Q: What does r2SCAN+rVV10 give for the (12-1) facet of P$_4$O$_3$S$_6$ [P2$_1$/m]?
A: The surface energy γ is 0.15 J m-2.

Task: estimate the r2SCAN+rVV10 result for HfRh$_3$C [Pm-3m].
Answer: V/N 13.6 Å3/atom

Q: What does the study of a defect (r2SCAN+rVV10, against HSE06's band edges) give for N$_{i}$ in ZnTe [P6$_4$22]?
A: The defect formation energy E$_f$ (E$_F$ at midgap, most favorable chemical potentials) is 2.77 eV and the formation energy of the interstitial with the Fermi level at midgap, referenced to the pure element is 1.74 eV.

Q: What does the study of adsorption in HSE06+D4 (starting from r2SCAN's structures) give for the (102) surface of MgZn3Se4 [I-42m]?
A: The adsorption energy ΔE_H calculated with HSE06+D4 is 1.89 eV.

Q: What does r²SCAN give for Na$_2$In$_2$GeSe$_6$ [Cc]?
A: The formation energy per atom is -0.85 eV per atom.

Task: estimate the r2SCAN, initial state alone result for Pd$_{17}$In$_4$Se$_4$ [I4/m] (element: Pd).
Answer: site-averaged Pd 3d5/2 BE (initial-state approximation) 335.23 eV and maximum Pd 3d5/2 BE difference between sites (initial-state estimate) 0.36 eV

Q: What does r²SCAN give for MoRh$_2$ [Pnma]?
A: The formation energy per atom is -0.26 eV per atom.

Task: estimate the HSE06 result for Mg$_2$Nb$_2$O$_7$ [P2$_1$/c].
Answer: theoretical electronic band gap 5.48 eV